First-principles data

According to r²SCAN, the (V_O + V_O) complex in low quartz (silicon(IV) oxide) (total spin moment of 1 μB in the +1 charge state and 0 μB in the 0 charge state, with a metastable structure in the +1 charge state) (remark: one charge is never the lowest (negative U)) has a mass-weighted displacement ΔQ between the charge states (+1/0) of 2.52 amu^½ Å and a largest displacement of an atom between the charge states (+1/0) of 0.27 Å.

According to HSE06 ΔSCF on r²SCAN+rVV10 geometries, a surface O atom (bonded to 2 Hf, and to Mo of the adsorbate; accepting an H bond from O; 0.4 Å below the adsorbate-free surface's top heavy atom) beside intact adsorbed MoO2Cl2 on aminated monoclinic HfO2(001) with 3.8 × 10¹⁴ cm⁻² bridging NH2 and 3.8 × 10¹⁴ cm⁻² bridging OH (adsorbed at an areal density of 0.95/nm²) (remark: its lab check passed, but had no case like this; the surface is metastable, as it has a lower form) has a core-level O 1s binding energy (from the vacuum level of the adsorbate-free surface, calibrated to one measured line) of 535.35 eV and a core-level O 1s binding-energy shift (relative to the substrate's own line) of 0.65 eV.